crystal, symmetry, case, functional, result
trigonal In2GaP2As, P-3m1, "neutral indium on the phosphorus site (InP), supercell of 24 atoms", DFT-PBEsol, density of states within about 0.4 eV of the Fermi level 0.382 states/eV per atom
WVS2Se2, P3m1, "neutral Se vacancy (site 2 of 4), 36-atom cell", DFT-r2SCAN, density of states within about 0.4 eV of the Fermi level 0.190 states/eV per atom; spin polarisation near the Fermi level -33.75 %; net spin moment of the cell 5.859 μB; largest spin moment on one atom 1.002 μB
La4IrSe2S, P2/m, -, DFT-PBEsol, density of states within about 0.4 eV of the Fermi level 0.692 states/eV per atom
orthorhombic Pt8In2P, Cmmm, "germanium dopant on an indium site (GeIn), sublattice concentration 1/6", DFT-PBEsol, density of states within about 0.4 eV of the Fermi level 0.412 states/eV per atom
Cu3Au-type TiPt3, -, "tin dopant on a platinum site (SnPt), sublattice concentration 1/24", DFT-PBEsol, density of states within about 0.4 eV of the Fermi level 0.931 states/eV per atom
A15 Nb3Te, -, "lithium dopant on a niobium site (LiNb), 4.17% Li-doped", rev-vdW-DF2, density of states within about 0.4 eV of the Fermi level 0.571 states/eV per atom
tetragonal MgPd4In3, I4/mmm, "cadmium dopant on a magnesium site (CdMg), sublattice concentration 1/4", HSE12, density of states within about 0.4 eV of the Fermi level 0.257 states/eV per atom
PdPtGe, I-4m2, "Co substituting for Pt, 25% Co", N12, density of states within about 0.4 eV of the Fermi level 0.394 states/eV per atom